Simulation summary

Q: What does HISS give for an O vacancy near the interface of amorphous SiO2 on amorphous InGaZnO4 (0.7 Å into the amorphous InGaZnO4 from interface 2, at a site bonded to 1 In + 1 Si + 1 Zn) (remark: one site in one model; one charge is only metastable; the glass itself may hold the carrier; the same calculation in HSE06 missed its lab check)?
A: The ε(+1/0) − E_VBM, a-InGaZnO₄ is 3.69 eV.

Task: estimate the HISS result for missing O atom with 2 Cl atoms added, near the boundary of amorphous Al₂O₃ on amorphous InGaZnO₄ (0.6 Å from interface 1 on the amorphous Al₂O₃ side) (remark: one site in one model; a metastable level in HSE06; the same calculation in HSE06 missed its lab check).
Answer: ε(+2/+1) − E_VBM, a-InGaZnO₄ 1.98 eV